Calculated properties

SiH₃N(CH₃)₂* → N(CH₃)₂* + SiH₃* on Si-terminated NbSi₂(101̄2) with 7.8 CH₃ nm⁻² preadsorbed, 1.53 nm² cell
functional: rev-vdW-DF2
remark: the saddle has no imaginary mode on a rigid slab; the surface itself rearranges; the layer rearranges into a higher form than its reference, and a lower one may exist; may include a further rebuilding of the surface
stretched N-Si bond length in the TS geometry (bond breaking): 2.32 Å
net adsorbate charge at the transition state from Bader analysis: -1.06 e
zero-point energy correction to the forward activation energy: 0.00 eV

SiFN(CH₃)₂* dissociation into N(CH₃)₂* and SiF* on the Co/Si-terminated CoSi₂(110) surface
functional: rev-vdW-DF2
stretched N-Si bond length in the TS geometry (bond breaking): 2.78 Å
magnitude of the imaginary frequency at the transition state in the rigid-slab approximation: 66 1/cm
net adsorbate charge at the transition state from Bader analysis: -0.56 e
zero-point energy correction to the forward activation energy: -0.06 eV